First-principles data

Crystal, Space group, System, Functional, Remark, ΔE vs. the undeformed cell [meV/atom]
BiPd, Cmc2_1, (001) plane strained biaxially by +1%, DFT-PBE, doubtful, 1.329